Calculated properties

Formula; Space group; System; Functional; Remark; Result
amorphous InZnO_x (In/Zn = 1/3); -; "Zn atom (neighbours O at 1.93, 1.97, 2.06 and 2.09 Å; nearest metal Zn at 3.01 Å; 2.94 Å from the defect) at an O vacancy (charge +2; the missing O was bonded to 4 Zn; nearest metals Zn at 1.5 Å, Zn at 1.9 Å, Zn at 2.8 Å, Zn at 2.9 Å and Zn at 3.0 Å)"; r²SCAN; "not checked against measurements; a learned potential made the glass; includes a lasting rearrangement of the glass; without the cell's charged background, about 0.2 eV higher per unit of positive charge; with the core hole its sign may differ"; "initial-state Zn 1s core-level shift (CLS) from the mean Zn binding energy in the defect-free film 0.16 eV; Zn 1s BE shift (initial state only, same atom, defective minus pristine) 0.47 eV"
elementary step CHC(CF3)O* + O* → CC(CF3)O* + OH* on Rh(100); -; -; r²SCAN+rVV10//rev-vdW-DF2; not checked against measurements; ΔE_rxn (species adsorbed separately) 0.27 eV
amorphous GaZnO_x (Ga/Zn = 2/1); -; random O atom, defect-free; LAK with a full core hole on r²SCAN geometries; "such values missed their lab check; a learned potential made the glass"; "O K-edge XAS onset energy averaged over 64 sites (at a cross section of 0.25 Mb, broadened by 1 eV, aligned to the experimental ZnO peak) 532.62 eV; minimum O K-edge absorption onset over 64 sites (cross-section threshold 0.25 Mb, 1 eV broadening, calibrated to the measured ZnO peak) 531.66 eV; O K-edge XANES onset energy (maximum across 64 sites, 0.25 Mb cross-section criterion, 1 eV broadening, energy scale aligned with the measured ZnO peak) 533.36 eV; 1σ width of the distribution of O K-edge absorption onset energies over 64 sites 0.40 eV; O K-edge XANES onset at 0.25 Mb (mean of the 30 sites with 2 Ga and 1 Zn nearest neighbours, broadened by 1 eV, energy scale aligned to the measured ZnO peak) 532.60 eV; O K-edge XANES onset at 0.25 Mb (mean of the 4 sites with 2 Ga and 2 Zn nearest neighbours, broadened by 1 eV, energy scale aligned to the measured ZnO peak) 532.76 eV"
wurtzite GaN; P63mc; Fe on Ga's site next to Si on Ga's site, charge +1, spin 5/2, about C1 symmetry, nucleus: N with 3 Ga at 1.94 to 1.96 Å and 1 Fe at 1.96 Å, 1.96 Å from the atom with the most spin; r²SCAN on HSE06 geometries; in a test radical the isotropic part was over 25% off the all-electron value; "isotropic hyperfine parameter A_iso of ¹⁴N 6.50 MHz; ¹⁴N dipolar HFCC A_dip (A∥ = A_iso + 2A_dip) 1.04 MHz"
cubic ordered Ga0.75Al0.25P; P-43m; Cu dopant on a Ga site, an ordered alloy, with the pure elements as reservoirs; r²SCAN with HSE06 band edges + a polaron self-interaction correction; not checked against measurements; "formation energy (E_F = E_g/2) 1.78 eV; favored charge state for the Fermi level at the gap center -1 e"
amorphous InGaO_x (In/Ga = 2/1); -; "In atom (with a share of the trapped electrons; neighbours O at 2.14, 2.15, 2.24, 2.37 and 2.50 Å; nearest metal In at 2.77 Å; 2.98 Å from the defect) at interstitial H (charge -1; as a hydroxyl; nearest metals Ga at 2.4 Å, In at 2.7 Å, In at 2.8 Å, Ga at 2.8 Å and In at 3.0 Å)"; r²SCAN; "such values missed their lab check, which had only other elements; a learned potential made the glass; it may ionize in a larger cell; metals trap two of the electrons, and in HSE06 such forms are almost never as stable as charge +1"; "nuclear quadrupole interaction constant C_Q(¹¹⁵In) -217 MHz; EFG tensor asymmetry 0.16"
Si2CN4; Aea2; Pt on C's site; HSE06; -; "ZPL energy for hole capture by the -1 charge state 3.10 eV; d_FC (hole capture, initial charge state -1) 1.53 eV; avg. phonon energy (h⁺ capture at q = -1) 66 meV; classical nonradiative hole-trapping barrier (defect charge -1 before capture) 0.40 eV; emission maximum assuming radiative hole capture by a center of charge -1 1.56 eV; spectral width of the emission at T = 300 K (h⁺ capture, initial q = -1) 0.81 eV"
zinc-blende Si0.5Ge0.5; -; Ga dopant on a Si site adjacent to a Ga dopant on a Si site, an ordered alloy, charge -1, spin 1/2, about C2v symmetry, nucleus: Si with 4 Ge at 2.39 to 2.41 Å, 6.1 Å from the atom with the most spin, mean of 4 alike; PBEsol on HSE06 geometries; the cell is far too small for this state; integrated spin magnetization in the atom's Voronoi volume 0.009 electrons
cubic boron arsenide; -; interstitial Ti atom, in the lowest form on its migration path; r²SCAN; not checked against measurements; defect relaxation volume for q = 0 16.3 Å3
Ge-Ge bond scission of the native-oxide-covered Ge model cluster Ge(OGeH3)2(GeH3)-GeH3 by OH⁻ in water; -; 3 further explicit waters, etchant at 1 mol/L, associative path; ωB97M-V/C-PCM//B3LYP-D4; this method missed its lab check; free energy of the product complex with respect to the isolated reactants at 25 °C -2.2 kJ/mol
nitrogen ingress at the θ-CuAl2(001) surface with Al termination; -; the most weakly bound atom of an adsorbed layer of 9.6 N atoms/nm² (7 per cell), with the others left on the surface, from its most stable site on the surface to that up to 2.15 Å deep; RPBE on rescaled rev-vdW-DF2 geometries; "not checked against measurements; the layer reconstructs the surface, and other reconstructions may be lower; metastable, as a structure with another adatom moved lies lower; a whole plane shifted sideways, so it may depend on the slab's size; a lower route may have been missed; a lower minimum on the outer side makes the barrier from there higher; not the effective barrier, as the route passes a lower minimum that would trap the atom"; saddle-point energy relative to the initial site, ZPE not included 0.39 eV
amorphous In-Ga-Zn-O (In:Ga:Zn = 2:1:3); -; "O atom (bonded to 1 In and 2 Zn; 3.61 Å from the defect) at interstitial H (charge +1; as a hydroxyl; nearest metals Zn at 2.4 Å, Zn at 2.5 Å, Zn at 2.6 Å, Ga at 2.9 Å and Zn at 3.2 Å)"; HSE06 on r²SCAN geometries; "such values missed their lab check; a learned potential made the glass; includes a lasting rearrangement of the glass"; ¹⁷O quadrupole coupling constant (C_Q) -3.61 MHz
antipolar orthorhombic (Pbca) HfO2 with Y on 6.25% of the cation sites, Gd on 6.25% of the cation sites and compensating vacancies on 3.12% of the O sites; -; stress-free, one quasi-random Hf28Y2Gd2O62 cell; r²SCAN; "not checked against measurements; 4f levels left out"; calculated electronic band gap (counting any defect levels) 4.59 eV
amorphous InZnO_x (In/Zn = 1/5); -; "H atom (of a hydroxyl; nearest O at 1.026 and 1.50 Å; its O has Zn at 1.96 Å (which has 3 O), Zn at 2.02 Å (4 O), Zn at 2.04 Å (4 O)) at an O vacancy holding two H (charge +2; as one H on metal and a hydroxyl; the missing O was bonded to 4 Zn; nearest metals Zn at 1.7 Å, Zn at 2.0 Å, Zn at 2.2 Å, Zn at 2.6 Å and In at 3.1 Å)"; r²SCAN; "such values missed their lab check, which had only other elements; a learned potential made the glass; includes a lasting rearrangement of the glass"; "²H quadrupole coupling C_Q (eQV_zz/h) 0.139 MHz; EFG tensor asymmetry 0.09"
freestanding Hf0.5Zr0.5O2 membrane with (100) faces and 6 cation layers, derived from the antipolar orthorhombic Pbca polymorph; -; indexed on a 10.0 × 5.2 × 5.1 Å cell, Hf and Zr in alternate planes, at -1.5% biaxial strain, bare; r²SCAN on r²SCAN+rVV10 geometries; "not checked against measurements; it may have no barrier to the lower form; only metastable"; "E_surf (mean of both faces, relative to the equally strained crystal) 2.03 J/m^2; excess energy over the strain-free bulk monoclinic polymorph (P21/c) 611.6 meV per cation; abs(E_vac(top face) − E_vac(bottom face)) 0.40 eV"
Si(111)–SiO2 interface; -; "Si atom (bonded to 4 O at 1.59 to 1.75 Å; 2.3 Å from the defect's centre; 1.8 Å into the amorphous SiO2 from the interface) at interstitial H (charge +1; 1.4 Å into the amorphous SiO2 from the interface) in a stack"; HSE06 ΔSCF; "atoms' shifts narrowly missed their lab check; one small model of the interface; the frozen core made Si's shifts 12% too large in test molecules"; E_B(Si 2p, with defect) − E_B(Si 2p, same atom without defect) 1.45 eV
amorphous SiO2 surface carrying 4.1 × 10¹⁴ OH/cm²; -; "band of the antisymmetric Si-O stretch of OH bonded to Si (mixed with the bend of OH bonded to Si; one mode per cell) at the reacting site before the step O-H* + (O)2Hf(C5H5)(NMe2)* → (O)3Hf(C5H5)* + HNMe2 (earlier: HfCp(NMe2)3 binds at O-H and loses NMe2 as HNMe2, then the grafted group loses NMe2 as HNMe2 to another O-H), 1.5 nm² cell"; PBEsol; "not checked against measurements; one small patch, and a learned potential made the glass; rough, from few k-points"; IR band intensity per simulation cell (sum over both field directions parallel to the surface) 56 km/mol
cubic zirconium carbide (ZrC); Fm-3m; diffusion of interstitial B, under 1 bar each of B2H6 and H2, as if the solution stayed dilute and no compound formed; r²SCAN+rVV10 + harmonic transition-state theory on rescaled r²SCAN geometries and vibrations; not checked against measurements; "log₁₀[Φ/(atoms m⁻¹ s⁻¹)] at 100 °C -10.7; log₁₀[Φ/(atoms m⁻¹ s⁻¹)] at 400 °C 6.4; log₁₀[Φ/(atoms m⁻¹ s⁻¹)] at 800 °C 14.4"
product complex of the gas-phase ligand exchange Ru(Me-amd)2(CO)2 + AlCl3 → Ru(Me-amd)Cl(CO)2 + Al(Me-amd)Cl2; -; "singlet; Me-amd: N,N'-dimethylacetamidinate"; PBE0-D3(BJ)//ωB97X-D3(BJ); not checked against measurements; H − H(separated reactants) at 298 K -198.6 kJ/mol
splitting of CH2C(N)NC* into CH2CN* + CN* on the mixed aluminum/ruthenium-terminated RuAl(110) surface; -; -; r²SCAN+rVV10//rev-vdW-DF2; "not checked against measurements; the slab's lower magnetic state isn't used"; ΔE_rxn (species adsorbed separately) -0.19 eV
t-phase Hf0.5Zr0.5O2 (P42/nmc) doped with 6.25% Sc (cation-site basis) and 3.12% Cl (anion-site basis); -; stress-free, one quasi-random Hf15Zr15Sc2O62Cl2 cell; r²SCAN+rVV10; the tetragonal cell is distorted, and is tetragonal only on average; "average Bader charge of Sc 2.09 e; average Bader charge of Hf 2.72 e; average Bader charge of Zr 2.69 e; average Bader charge of O -1.35 e; average Bader charge of Cl -0.70 e"
amorphous InGaO_x (In/Ga = 1/2); -; "O atom (bonded to 2 In and 1 Ga; 2.78 Å from the defect) at an O vacancy (charge +2; the missing O was bonded to 3 In and 1 Ga; nearest metals Ga at 2.3 Å, In at 2.3 Å, In at 2.4 Å, In at 2.7 Å and Ga at 2.9 Å)"; LAK on r²SCAN geometries; "such values missed their lab check; a learned potential made the glass"; ¹⁷O quadrupole coupling constant (C_Q) 6.09 MHz
a parallel bilayer of MgCl2 on HfS2 midway between AbC AbC and AbC BcA stacking; -; sites lettered from the bottom, anions in capitals, strained to a common lattice; HSE06-D3(BJ) on r²SCAN+rVV10 geometries; "not checked against measurements; sensitive to the layer spacing, which this method didn't relax"; stacking energy relative to AbC AbC 18.89 meV per unit cell
Si(110)/SiO2/HfO2 stack; -; "O vacancy (charge +2; 1.5 Å into the amorphous HfO2 from the SiO2/HfO2 interface nearest the channel's upper face; nearest its centre are Hf at 2.1 Å, O at 2.1 Å and Hf at 2.2 Å) in a stack"; PBEsol on HSE06 geometries; "atoms' shifts narrowly missed their lab check; one small model of the interface"; "defect-induced O 1s core-level binding-energy shift without final-state effects, for an individual atom 2.5 Å from the defect centre 0.89 eV; defect-induced O 1s core-level binding-energy shift without final-state effects, for an individual atom 2.6 Å from the defect centre 0.69 eV; defect-induced O 1s core-level binding-energy shift without final-state effects, for an individual atom 2.7 Å from the defect centre 0.56 eV; defect-induced O 1s core-level binding-energy shift without final-state effects, for an individual atom 2.9 Å from the defect centre 0.67 eV; defect-induced O 1s core-level binding-energy shift without final-state effects, for an individual atom 3.0 Å from the defect centre 0.22 eV; defect-induced O 1s core-level binding-energy shift without final-state effects, for an individual atom 3.1 Å from the defect centre 0.27 eV"